DFT results

cobalt diffusion along the (10-12)[1-210] symmetric tilt grain boundary in hexagonal close-packed ruthenium was studied in RPBE (remark: the same calculation in r2SCAN missed its lab check), where its energy of the substitutional Co above the most stable state of Co there equals 0.00 eV, its energy of the pair of substitutional Co and a vacancy on Ru sites above the most stable state of Co there equals 1.42 eV and its energy of the Co interstitial or interstitialcy above the most stable state of Co there equals 2.93 eV.